| compound | space group | case | theory | calculated lowest direct bandgap [eV] |
|---|---|---|---|---|
| GaInS₂ | No. 187 | - | PBE+D3 | 0.834 |
| RbCaInP2 | P-4m2 | -2.4% biaxial strain in the (001) plane | GW (G0W0@PBE) | 1.877 |